* ε1-Cu3Ge (space group Pmmn), (001) surface, 4.5 Å film: vdW-DF3-opt1 (remark: doubtful: it includes the strain energy of another functional's geometry) surface energy σ 1.11 J/m²
* Ti₄W₄Co₄Ni₃Pt (space group #71): PBEsol average volume per atom 13.0 A^3/atom